* heavily tellurium-doped silicon (Fd-3m, 3.12% of sites substituted, 1.5×10²¹ cm⁻³), neutral dopants in a periodic supercell, undoped r2SCAN lattice parameters, without SOC: LAK on r2SCAN geometries (remark: the same calculation in HSE06 missed its lab check) theoretical change in the band gap (undoped host with as many electrons in jellium) -0.021 eV, optical effective mass (undoped host with as many electrons in jellium) 0.390 m_e, unscreened plasma energy (undoped host with as many electrons in jellium) 3.31 eV
* dissociation of adsorbed SiFI2 into adsorbed SiFI and I on Si/Ti-terminated C54 TiSi2(131) (a < b < c setting): rev-vdW-DF2 (remark: not checked against measurements) reaction energy (each species adsorbed separately) -0.72 eV
* gas-phase reaction MoO2Br2 + Si(OH)3(Si(OH)3) → Mo(OSi(OH)3)2Br2, second reactant: a molecular model of an oxygen vacancy, which is an Si-Si bond; surface modeled: silica: ωB97M-V//ωB97X-D3(BJ) (remark: not checked against measurements; the new group bends back onto the metal, which a surface may not allow) reaction enthalpy at 298 K -333.1 kJ/mol, Gibbs energy of reaction at 100 °C and 1 bar -257.0 kJ/mol, Gibbs energy of reaction at 200 °C and 1 bar -235.6 kJ/mol, Gibbs energy of reaction at 300 °C and 1 bar -214.0 kJ/mol, Gibbs energy of reaction at 400 °C and 1 bar -192.5 kJ/mol
* 1L WSe2 covered by amorphous HfO2, O atom (bonded to 2 Hf at 1.98 to 2.00 Å with an angle of 103°; 0.0 Å from the defect's centre; 1.6 Å into the amorphous HfO2 from the interface) at an O dangling bond (backed by two Hf) (charge -1; 1.6 Å into the amorphous HfO2 from the interface) in a stack: HSE06 on HSE06+D3(BJ) geometries (remark: one small model of the interface) intrinsic-atomic-orbital (IAO) charge of O (ground state) -0.76 e
* [Cu(C4H4O6)(H2O)2]- (solvent: water), roughly seesaw, singlet, ligand bound by 2 alcohol OH, protonated at coordinated alcohol O ×2; ligand, in any protonation state: L-tartrate: B3LYP-D4/C-PCM with no outer waters O-H bond length of the most positive H 0.970 Å, zero-point energy 370.3 kJ/mol, coordination number of Cu 4
* threefold-coordinated Si atom with one dangling bond and three O neighbours, near the interface between SiO2 and Si0.5Ge0.5(001) strained to the Si lattice, 3.6 Å into the amorphous SiO2 from interface 2, total charge 0, reaction: Si• + H2 → Si-H + H: RPBE (remark: one path at one site in one model; the same calculation in HSE06 missed its lab check) forward barrier 0.55 eV, reverse barrier 0.00 eV, reaction energy (final less initial state) 0.55 eV
* Ir single atom on a free-standing 1H-WSe2 monolayer with a single O-for-Se substitution in the top Se layer, binding site reached from above, in-plane periodic sheet, 81 atoms per cell excluding the adatom: r2SCAN+rVV10 highest filled level relative to the vacuum (on the atom's side) -5.03 eV, lowest empty level relative to the vacuum (on the atom's side) -4.33 eV
* amorphous In-Zn oxide (In:Zn = 1:5), O atom (bonded to 2 In and 2 Zn; 3.99 Å from the defect) at interstitial H (charge -1; as a hydroxyl; nearest metals Zn at 2.4 Å, Zn at 2.5 Å, In at 2.6 Å, Zn at 2.7 Å and In at 2.9 Å): HSE06 on r2SCAN geometries (remark: such values missed their lab check; a learned potential made the glass; it may ionize in a larger cell; metals trap two of the electrons, and in HSE06 such forms are almost never as stable as charge +1) quadrupole coupling C_Q of ¹⁷O 4.42 MHz
* gaseous SiH2, name: silylene: r2SCAN-D4//ωB97X-D3(BJ) (remark: not checked against measurements) vertical electron affinity 1.34 eV, anion vertical detachment energy 1.36 eV
* gas-phase dissociative electron attachment e⁻ + InEt → In⁻ + C2H5: CCSD(T)//ωB97X-D3(BJ) (remark: not checked against measurements; an atom's spin-orbit lowering may be too small) thermochemical threshold energy at 0 K 1.65 eV
* isolated neutral He–Ne atom pair, lowest electronic state found, relative to the separated-atom limit: scalar-relativistic r2SCAN (remark: this method missed its lab check on noble gases' repulsion below 80 eV) interaction energy (0.6 Å apart) 43.91 eV, interaction energy (0.7 Å apart) 31.59 eV, interaction energy (0.8 Å apart) 22.38 eV, interaction energy (0.9 Å apart) 15.38 eV, interaction energy (1 Å apart) 10.33 eV, interaction energy (1.1 Å apart) 6.848 eV
* monoclinic ZrO2 (space group P21/c), nearest-neighbor N_{O}–H_{i} pair, charge -1, spin 1/2, on the O site with 3 Zr at a mean 2.09 Å, about C1 symmetry, nucleus: Zr with 7 O at 2.05 to 2.30 Å, 5.77 Å from the atom with the most spin: DD-PBE0 on HSE06 geometries (remark: hardly checked against measurements for such a metal; this charge is never the stable one; the orbital term is left out, and may be large; the isotropic part lacks core polarization) axial ⁹¹Zr hyperfine coupling b (A∥ = a + 2b) 0.48 MHz
* vacancy-compensated Al-doped Pca2₁ HfO2, Al on 6.25% of cation sites and vacancies on 1.56% of O sites, Hf30Al2O63 SQS (one configuration), (111) film, in-plane strain -1% biaxial, single domain, long axis labelled 1, polarization axis labelled 3 with its sense taken from the fluorite parent: r2SCAN meta-GGA (remark: not checked against measurements) piezoelectric constant e33 -1.47 C/m², piezoelectric constant e31 -1.63 C/m², piezoelectric constant e32 -1.65 C/m², piezoelectric constant e15 -0.27 C/m², piezoelectric constant e24 0.83 C/m²
* 3C-SiC (space group F-43m), Pb on Si's site: HSE06 hybrid DFT distance from the Pb atom to its nearest neighbour, C (charge 0) 2.15 Å, displacement of the Pb atom from the lattice site (charge 0) 0.00 Å
* bare (0001)-oriented ruthenium surface, Si atom (in C8H20N2Si; bonded to 2 N, and to 2 Ru of the surface) of reacted SiH2(NHtBu)2 (split into C8H21N2Si (on Ru) and H (on Ru)), adsorbed at an areal density of 0.63/nm²: r2SCAN+rVV10 (remark: other products may be lower) shortest bond length Si-N 1.73 Å, longest bond length Si-N 1.82 Å, shortest bond length Si-Ru (to the surface) 2.35 Å, longest bond length Si-Ru (to the surface) 2.39 Å, height above the adsorbate-free surface's top heavy atom 1.9 Å
* non-crystalline InGaZnO4 formed by cooling at 270 kelvin per picosecond, Zn atom (bonded to 4 O at 1.92 to 2.09 Å), no defects, quench #1: r2SCAN meta-GGA (remark: such values missed their lab check; a learned potential made the glass) quadrupole coupling C_Q of ⁶⁷Zn -20.4 MHz, field-gradient asymmetry η 0.77
* H interstitial in amorphous In-Ga-O (In:Ga = 2:1), site mean: HSE06 (relaxed in HSE06) (remark: a learned potential made the glass; not checked against measurements; leaves out levels buried in the valence band, so may be too shallow; some of its traps are shallow in r2SCAN, and may ionise in a larger cell) filled Kohn-Sham defect level relative to the conduction band minimum (charge -1, as a hydroxyl beside two trapped electrons) -0.95 eV
* hydroxylated monoclinic HfO2(-111) surface (2.3 terminal OH/nm², 2.3 bridging OH/nm²), O atom (bonded to C and Al, and to Hf of the surface) of intact adsorbed AlMe2(OiPr), adsorbed at an areal density of 0.76/nm²: HSE06 ΔSCF on r2SCAN+rVV10 geometries (remark: its lab check passed, but had no case like this) core-level O 1s binding energy (from the vacuum level of the adsorbate-free surface, calibrated to one measured line) 536.33 eV, core-level O 1s binding-energy shift (relative to the substrate's own line) 1.13 eV
* layer of F adatoms on the (110) surface of CoSi2 with mixed Co-Si termination, cell cross-section 1.21 nm^2: RPBE//rev-vdW-DF2 (remark: not checked against measurements; the surface itself rearranges) mean formation energy per adsorbate (9.9 per nm², against F2(g)) -3.48 eV, mean formation energy per adsorbate (13.2 per nm², against F2(g)) -3.38 eV
* cubic rocksalt (B1) ZnO with 75% magnesium substitution on the cation sublattice, zero pressure, one Mg36Zn12O48 SQS: HSE06 on r2SCAN+rVV10 geometries (remark: not checked against measurements) highest filled level relative to the wurtzite phase's (aligned at the anions) 0.65 eV, lowest empty level relative to the wurtzite phase's (aligned at the anions) 1.17 eV
* SiH3 adlayer on the Sc/Si-terminated ScSi(010) surface (c < a < b), cell cross-section 1.16 nm^2: rev-vdW-DF2 (remark: not checked against measurements) mean formation energy per adsorbate (6.0 per nm², against SiH4(g) and H2(g)) -0.70 eV, mean formation energy per adsorbate (6.9 per nm², against SiH4(g) and H2(g)) -0.56 eV, mean formation energy per adsorbate (7.7 per nm², against SiH4(g) and H2(g)) -0.48 eV
* SiClN(C(CH3)(NCH3))(CH3) adsorbed on Ru/Si-terminated CsCl-type RuSi(110): rev-vdW-DF2 (remark: this method missed its lab check) formation energy (against CH4(g), NH3(g), SiH4(g), HCl(g) and H2(g)) 1.30 eV
* HfZrO4 (space group Cmmm), As on Hf's site: DD-RSH-CAM (remark: this method missed its lab check) highest stable charge 1 e, lowest stable charge -1 e
* gaseous Ta(OEt)5, name: pentaethoxotantalum: B2GP-PLYP-D3(BJ)//ωB97X-D3(BJ) (remark: not checked against measurements; the ion is at best metastable) adiabatic electron affinity -0.33 eV, anion vertical detachment energy 0.45 eV